Calculated properties

| Compound | Space group | Functional | Total magnetic moment per atom [Bohr magnetons per atom] |
|---|---|---|---|
| orthorhombic Zr2AlSi2 (zirconium aluminum silicide) | Immm, no. 71 | r2SCAN meta-GGA | 0.00 |